reaction Si(CH3)(N(C(CH3)(NCH(CH3)2))(CH(CH3)2))* → iPr-amd* + SiCH3* on Cu(111), iPr-amd: N,N'-diisopropylacetamidinate
functional: optB88-vdW//rev-vdW-DF2
remark: not checked against measurements
ΔE_rxn (species adsorbed separately): 0.30 eV

V_OH defect (one H inside an O vacancy) in a-In-Ga-Zn-O with In:Ga:Zn = 3:1:1, mean across sites, E_F at CBM, reservoirs ½O2 and ½H2
functional: HSE06 (relaxed in HSE06)
remark: a learned potential made the glass; not checked against measurements
E_form, charge state +1: 2.71 eV

gas-phase ion-pair formation e⁻ + Rh(EtCp)(cod) → Rh(EtCp)⁻ + cod⁺ + e⁻, cod: 1,5-cyclooctadiene
functional: r2SCAN-D4//ωB97X-D3(BJ)
remark: not checked against measurements; the double hybrid and the other functionals disagree
thermochemical threshold at 0 K: 11.43 eV

amorphous Al2O3 with 7.2 OH per nm², MoO2Cl2 adsorbed on a full inhibitor layer of pivalic acid (bound by tBuCOOH + OH* → C5H9O2* + H2O; 3.6 per nm²), 1.11 nm² cell
functional: HSE06-D3(BJ)//r2SCAN+rVV10
remark: not checked against measurements; one patch of a glass that a learned potential made; the slab has a lower form
E_ads of the molecule (negative = bound): -0.39 eV

clean (100) surface of silicon with p(2×2) ordering of buckled dimers, Cl atom (bonded to Si of the surface; 1.6 Å above the adsorbate-free surface's top heavy atom) of reacted InCl3 (split into In (on Si) and 3 × Cl (on Si)), adsorbed at an areal density of 0.85/nm²
functional: PBEsol ΔSCF on r2SCAN+rVV10 geometries
remark: not checked against measurements; other products may be lower
Cl 2p3/2 core-level shift with respect to In-bound Cl in gaseous InCl3: -2.27 eV

isolated Rh adatom at an Ru-alloyed A-type step edge on Rh(111) (Ru in alternate edge sites)
functional: transition-state theory on PBEsol
remark: the same calculation in r2SCAN+rVV10 missed its lab check on barriers; the added element's arrangement is assumed; the prefactor is assumed, and may be tenfold off
rate constant k(25 °C) per path for descent of the step by the exchange mechanism: 130000 s⁻¹
rate constant k(100 °C) per path for descent of the step by the exchange mechanism: 3.9e+06 s⁻¹
rate constant k(250 °C) per path for descent of the step by the exchange mechanism: 1.8e+08 s⁻¹
rate constant k(400 °C) per path for descent of the step by the exchange mechanism: 1.5e+09 s⁻¹

the gas-phase reaction Al(CH3CH(CH2)CH3)Cl2 → AlCl2 + CH3CH(CH2)CH3
functional: r2SCAN+rVV10//PBE0-D3(BJ)
remark: not checked against measurements
ΔH_rxn at 298 K: 305.0 kJ mol⁻¹

Si-terminated ZrSi2(021) slab with Br substituted at one Si site 5.3 Å below the surface, axes c < a < b
functional: BEEF-vdW on rescaled rev-vdW-DF2 geometries
remark: the same calculation in rev-vdW-DF2 missed its lab check on pure metals
reaction energy for substituting Br for Si, consuming HBr(g) and yielding ½ H2(g) and Si(s): 1.97 eV